First-principles data

According to MACE-MPA-0 (machine-learned potential), a neutral Nb-on-Ti antisite (site 1 of 3) in Ti5NbN6 in C2/m (36-atom cell, from the pure elements) has a formation energy of 1.59 eV.